Calculated properties

Cu8Si in #63 | DFT (r2SCAN) | mass density: 8.62 g cm⁻³ | ΔE vs. competing phases: 9 meV atom⁻¹ | energy of cohesion: 4.02 eV atom⁻¹ | density of states at the Fermi level: 0.25 per eV per atom